Computed values

gaseous ZnMe(SH), name: methyl(sulfanyl)zinc
functional: ωB97M-V//ωB97X-D3(BJ)
Zn 4s character of the excess-electron orbital in the relaxed anion: 43 %
C 2p character of the excess-electron orbital in the relaxed anion: 10 %
S 3p character of the excess-electron orbital in the relaxed anion: 10 %
C 2s character of the excess-electron orbital in the relaxed anion: 4 %
fraction of the excess-electron orbital not spanned by the occupied free-atom shells at the anion equilibrium geometry: 32 %
root-mean-square radius of the excess electron's orbital at the optimized anion geometry: 2.5 Å

gaseous Zn(OEt)2, name: diethoxozinc
functional: ωB97M-V//ωB97X-D3(BJ)
Zn 4s character of the excess-electron orbital in the relaxed anion: 54 %
O 2p character of the excess-electron orbital in the relaxed anion: 15 %
fraction of the excess-electron orbital not spanned by the occupied free-atom shells at the anion equilibrium geometry: 24 %
root-mean-square radius of the excess electron's orbital at the optimized anion geometry: 2.0 Å

gaseous Zn(GeH3)Cl, name: chloro(germyl)zinc
functional: ωB97M-V//ωB97X-D3(BJ)
Zn 4s character of the excess-electron orbital in the relaxed anion: 44 %
Ge 4p character of the excess-electron orbital in the relaxed anion: 14 %
Ge 4s character of the excess-electron orbital in the relaxed anion: 9 %
Cl 3p character of the excess-electron orbital in the relaxed anion: 6 %
H 1s character of the excess-electron orbital in the relaxed anion: 4 %
fraction of the excess-electron orbital not spanned by the occupied free-atom shells at the anion equilibrium geometry: 22 %

gaseous ZnMeBr, name: bromo(methyl)zinc
functional: ωB97M-V//ωB97X-D3(BJ)
Zn 4s character of the excess-electron orbital in the relaxed anion: 47 %
C 2p character of the excess-electron orbital in the relaxed anion: 13 %
Br 4p character of the excess-electron orbital in the relaxed anion: 8 %
C 2s character of the excess-electron orbital in the relaxed anion: 5 %
fraction of the excess-electron orbital not spanned by the occupied free-atom shells at the anion equilibrium geometry: 26 %
root-mean-square radius of the excess electron's orbital at the optimized anion geometry: 2.3 Å

gaseous Zn(NMe2), name: (dimethylamido)zinc
functional: ωB97M-V//ωB97X-D3(BJ)
Zn 4s character of the excess-electron orbital in the relaxed anion: 66 %
N 2p character of the excess-electron orbital in the relaxed anion: 12 %
N 2s character of the excess-electron orbital in the relaxed anion: 6 %
fraction of the excess-electron orbital not spanned by the occupied free-atom shells at the anion equilibrium geometry: 11 %
root-mean-square radius of the excess electron's orbital at the optimized anion geometry: 2.1 Å

gaseous Zn(OSiMe3), name: (trimethylsiloxo)zinc
functional: ωB97M-V//ωB97X-D3(BJ)
Zn 4s character of the excess-electron orbital in the relaxed anion: 75 %
O 2p character of the excess-electron orbital in the relaxed anion: 12 %
fraction of the excess-electron orbital not spanned by the occupied free-atom shells at the anion equilibrium geometry: 8 %
root-mean-square radius of the excess electron's orbital at the optimized anion geometry: 2.0 Å

gaseous Zn(SiH3), name: (silyl)zinc
functional: ωB97M-V//ωB97X-D3(BJ)
Zn 4s character of the excess-electron orbital in the relaxed anion: 41 %
Si 3p character of the excess-electron orbital in the relaxed anion: 32 %
Si 3s character of the excess-electron orbital in the relaxed anion: 13 %
fraction of the excess-electron orbital not spanned by the occupied free-atom shells at the anion equilibrium geometry: 11 %
root-mean-square radius of the excess electron's orbital at the optimized anion geometry: 2.5 Å

gaseous Zn(OSiH3), name: (siloxo)zinc
functional: ωB97M-V//ωB97X-D3(BJ)
Zn 4s character of the excess-electron orbital in the relaxed anion: 76 %
O 2p character of the excess-electron orbital in the relaxed anion: 11 %
fraction of the excess-electron orbital not spanned by the occupied free-atom shells at the anion equilibrium geometry: 7 %
root-mean-square radius of the excess electron's orbital at the optimized anion geometry: 2.0 Å